Calculated properties

rhombohedral CsCrS2 (cesium chromium sulfide) (space group R-3m, No. 166) | GGA-PBEsol (remark: without LO-TO splitting) | highest zone-center phonon frequency: 306 cm⁻¹
CaF2-type CoSi2, (111)-plane biaxial strain: -1.5% | r²SCAN (remark: without LO-TO splitting) | highest zone-center phonon frequency: 368 cm⁻¹
orthorhombic Ge5Si (space group Imm2, No. 44), (001)-plane biaxial strain: -0.75% | GFN1-xTB (tight binding) (remark: without LO-TO splitting) | highest zone-center phonon frequency: 316 cm⁻¹
ordered Ge0.5Sn0.5Se2, free-standing 2D crystal | PBE+D3(BJ) (remark: without LO-TO splitting) | highest zone-center phonon frequency: 278 cm⁻¹